DFT results

[DFT-PBEsol] Hg3ZnSe2Te2 [R3m] (remark: without LO-TO splitting): highest phonon wavenumber at q = 0 (without LO–TO splitting) = 181 cm^-1
[PBEsol+SOC] Ag2V [P6/mmm, No. 191] (remark: not the ground state; doubtful): DOS within ~0.2 eV of EF = 0.675 states/eV per atom
[DFT-PBEsol] Hf6N2O [P-31m]: DOS within ~0.2 eV of EF = 0.672 states/eV per atom, Hill-averaged shear modulus GH = 110.6 GPa, polycrystalline Young's modulus (Hill) = 278.1 GPa, elastic modulus C11 = 343.2 GPa, elastic modulus C12 = 111.5 GPa, elastic modulus C13 = 116.0 GPa
[PBE0] SnSi3 [P2/m, No. 10]: calculated VBM–CBM gap = 1.24 eV
[DFT-r2SCAN] ZnMgGeS4 [I-4, No. 82], -2.4% uniaxial strain along [110]: lowest optical phonon frequency at Γ (imaginary shown as negative) = 106.0 cm^-1, ε∞ (isotropic average) = 5.069, long-wavelength index of refraction (isotropic average) = 2.251
[optPBE-vdW] GaLa3C [Pm-3m, No. 221]: average volume per atom = 28.0 Å^3/atom
[DFT (LDA)] AgKTe [P-6m2, No. 187]: hole conductivity effective mass (directional harmonic mean) = 0.235 mₑ, Hill-averaged shear modulus GH = 16.46 GPa, polycrystalline Young's modulus (Hill) = 42.37 GPa, elastic modulus C11 = 91.86 GPa, elastic modulus C12 = 47.36 GPa
[TM] AlZnTi4N2 [P-6m2, No. 187]: E_form = -1.16 eV atom⁻¹